* reactant complex of the gas-phase insertion MoHCp(CO)3 + SiF2 → Mo(SiHF2)Cp(CO)3, total electron spin 0: r2SCAN-D4//ωB97X-D3(BJ) (remark: not checked against measurements) enthalpy at 298 K relative to the separated reactants -36.0 kJ/mol
* Cl replacing Ni at the coincident-site interface formed by Si-terminated NiSi₂(111) and Si-terminated 3C-SiC(111), solute replacing Ni, d = 0.6 Å from the interface plane, solute density 1/1.13 nm⁻², coincidence cell 9:13, twist 13.9°, ε(SiC) = 2.9%, 2.9%: r2SCAN (remark: not checked against measurements; an idealized interface, with no sites tried inside the SiC; the solute relaxes over 1 Å off that site) segregation energy from a substitutional site in bulk NiSi2 (negative if bound) -2.71 eV
* Ga-Zn-O in the amorphous phase (Ga:Zn at. ratio 1:1), Zn atom (bonded to 3 O; to 4 O without the defect; 2.93 Å from the defect) at an O vacancy (charge +2; the missing O was bonded to 1 Ga and 2 Zn; nearest metals Ga at 2.3 Å, Zn at 2.4 Å, Zn at 2.9 Å, Ga at 2.9 Å and Ga at 3.1 Å): r2SCAN (remark: not checked against measurements; a learned potential made the glass; without the cell's charged background, about 0.2 eV higher per unit of positive charge; with the core hole its sign may differ) initial-state Zn 1s binding-energy shift (relative to its element's mean in the defect-free film) 1.16 eV, initial-state Zn 1s binding-energy shift (relative to the same atom without the defect) 0.91 eV
* cubic Y₂O₃ (space group Ia-3, #206), Ge-vacancy pair (Ge_Y–V_O), charge 0, spin 1/2, on the Y site with 6 O at a mean 2.28 Å, about C1 symmetry, nucleus: O with 1 Ge at 1.92 Å and 3 Y at 2.31 to 2.44 Å, 1.92 Å from the atom with the most spin: PBEsol on HSE06 geometries (remark: this charge is never the stable one) isotropic ¹⁷O hyperfine coupling a -12.4 MHz, axial ¹⁷O hyperfine coupling b (A∥ = a + 2b) -6.80 MHz, quadrupole coupling eQVzz/h of ¹⁷O -2.91 MHz, net spin on the atom (in its Voronoi cell) 0.043 electrons
* otherwise H-covered Si(110), loss peak (mostly the Si-H stretch of SiH bonded to three Si) in the infrared difference spectrum (after less before, reacting groups only, field normal to the surface, 20 cm-1 line width) of the step Ga(CH3)3(g) → Ga(CH3)2* + CH3* (at two bonded surface atoms (bare Si and bare Si)), 1.3 nm² cell: r2SCAN+rVV10 (remark: the product may have lower forms) harmonic wavenumber 2158 cm-1
* wurtzite AlN co-doped with Mg (16.7% of cation sites) and Si (16.7% of cation sites), (0001) film biaxially strained by 0%, one Al₃₂Mg₈Si₈N₄₈ SQS, P reversal in 48 f.u., lowest path found, path unconstrained: LDA (remark: not checked against measurements) switching barrier 87.6 meV per formula unit
* C_Si + H near the HfO₂/Si(001) interface, depth 3.2 Å in the Si, upper (001) face against HfO₂, interface 1: HSE06 (remark: one site in one model) net spin moment (charge state 0) 1 μB, largest Hirshfeld spin of one atom, on Si (charge state 0) 0.54 μB
* amorphous multicomponent oxide with In, Ga and Zn cations in a mole ratio of 3:1:1, O atom (bonded to 3 In; 3.73 Å from the defect) at interstitial H (charge +1; as a hydroxyl; nearest metals In at 2.6 Å, Ga at 2.7 Å, In at 2.7 Å, In at 2.9 Å and In at 3.0 Å): r2SCAN (remark: not checked against measurements; a learned potential made the glass; without the cell's charged background, about 0.2 eV higher per unit of positive charge; with the core hole its sign may differ) initial-state O 1s binding-energy shift (relative to its element's mean in the defect-free film) -0.08 eV, initial-state O 1s binding-energy shift (relative to the same atom without the defect) 0.23 eV